[DFT-PBEsol] intermetallic Ir5CoAl4, (110)-oriented slab, film thickness ~8 Å: workfunction = 5.07 eV
[HSEsol] intermetallic Pd2AgCuIn (11-20) surface (space group R3m, #160), film thickness 8.7 Å (remark: doubtful: the cells may differ in a second way, such as a distortion that only some of them made, so their differences needn't come from the stated change): workfunction = 4.27 eV
[GAM] WMoGe2, (11-20) film, about 10 Å thick, with As for the outermost Ge: workfunction = 4.10 eV
[GAM] intermetallic AuAg8 (100) surface (space group I4/mmm, #139), film thickness 17.2 Å: workfunction = 4.01 eV
[DFT-PBEsol] Cl4KOOs, Ca(K) in a sheet, 1 out of 4: workfunction = 6.55 eV
[DFT-r2SCAN] intermetallic MoRu7 (11-20) surface (space group P-6m2, #187), film thickness 4.1 Å: workfunction = 4.32 eV
[DFT-HSE06] palladium boride Pd2B (space group Pnnm, #58), (001)-oriented surface, film thickness 6.2 Å (remark: doubtful): workfunction = 4.85 eV
[r2SCAN+SOC] intermetallic Ti6Ru5Ir (001) surface (space group Immm, #71), film thickness 6.5 Å: workfunction = 4.60 eV
[rVV10] Hf3S4Se4V (space group Pm, #6), free-standing 2D crystal, layer number N = 1: workfunction = 5.83 eV
[r2SCAN+SOC] Hf4RhPd (space group Cmmm), (100) surface, 9.2 Å film: workfunction = 3.99 eV
[rev-vdW-DF2] calcium palladium arsenide Ca2Pd6As3 (space group P-62m, #189), (10-10)-oriented surface, film thickness 6.3 Å: workfunction = 3.76 eV
[DFT-PBEsol] CHf3Si (110) surface (space group Cmcm, #63), film thickness 6.5 Å: workfunction = 3.47 eV